r2SCAN meta-GGA predicts that RbKAuP (P21/m) has a formation enthalpy of -0.58 eV atom⁻¹.

r2SCAN meta-GGA gives Ti3HfC2N2 (Cmmm) a formation enthalpy of -1.50 eV atom⁻¹.

GGA-PBEsol gives trigonal Hf2KN3 (P-3m1, #164) a formation enthalpy of -1.56 eV atom⁻¹.

rev-vdW-DF2 predicts that trigonal RhKS2 (P-3m1, #164) has a formation enthalpy of -0.94 eV atom⁻¹.

WC gives tetragonal GaScCu2Se4 (I-42m, #121) (remark: doubtful: it includes the strain energy of another functional's geometry) a formation enthalpy of -0.68 eV atom⁻¹.

r2SCAN meta-GGA gives Cu3TaSe2Te2 (Cmm2) a formation enthalpy of -0.47 eV atom⁻¹.

SCAN predicts that tetragonal Au6PdHg (I4/mmm, #139) (remark: doubtful: it includes the strain energy of another functional's geometry) has a formation enthalpy of -0.04 eV atom⁻¹.

HSE06 hybrid DFT predicts that tetragonal EuC2 (europium dicarbide) (I4/mmm, #139) has a formation enthalpy of -0.05 eV atom⁻¹. As measured, EuC2 (phase not stated) has a formation enthalpy of -0.217 eV/atom (298 K).

optPBE-vdW gives LiRuO3 (P21/m) a formation enthalpy of -1.46 eV atom⁻¹.

r2SCAN meta-GGA gives orthorhombic Ga3PSb2 (Imm2, #44) a formation enthalpy of -0.29 eV atom⁻¹.

r2SCAN+SOC predicts that tetragonal CuRh2Ti (P4/mmm, #123) has a formation enthalpy of -0.58 eV atom⁻¹.

r2SCAN+SOC gives PtCuAg2 (P4mm) a formation enthalpy of -0.03 eV atom⁻¹.

SCAN predicts that tetragonal Al3CoNiPt (P4mm, #99) (remark: doubtful: it includes the strain energy of another functional's geometry) has a formation enthalpy of -0.87 eV atom⁻¹.

vdW-DF2 gives La2Cu2GeSi (P4mm) (remark: doubtful: it includes the strain energy of another functional's geometry) a formation enthalpy of -0.45 eV atom⁻¹.

HSE06 hybrid DFT predicts that B4PSb3 (R3m) has a formation enthalpy of 0.22 eV atom⁻¹.

GGA-PBEsol predicts that tetragonal InNiYSi2 (I-4m2, #119) has a formation enthalpy of -0.43 eV atom⁻¹.

SCAN gives rhombohedral Sc4S3 (R-3m, #166) (remark: doubtful: it includes the strain energy of another functional's geometry) a formation enthalpy of -1.82 eV atom⁻¹.

GGA-PBEsol gives orthorhombic Ta2AlLuO8 (Imm2, #44) a formation enthalpy of -3.05 eV atom⁻¹.

rev-vdW-DF2 predicts that Mg2Sc2Ag3Zn (P-4m2) has a formation enthalpy of -0.31 eV atom⁻¹.

r2SCAN+D3(BJ) gives monoclinic YLa2Cl3 (C2/m, #12) a formation enthalpy of -1.76 eV atom⁻¹.

GGA-PBEsol gives monoclinic MoMgSe4 (P2/c, #13) a formation enthalpy of -0.44 eV atom⁻¹.

PBEsol+D3(BJ) predicts that monoclinic Zn2LiNaRb2O4 (Cm, #8) (remark: doubtful: it includes the strain energy of another functional's geometry) has a formation enthalpy of -1.48 eV atom⁻¹.

optB88-vdW predicts that cubic InSnAu2 (Fm-3m, #225) has a formation enthalpy of -0.08 eV atom⁻¹.

GGA-PBEsol predicts that TiPdAl (P63/mmc) has a formation enthalpy of -0.70 eV atom⁻¹.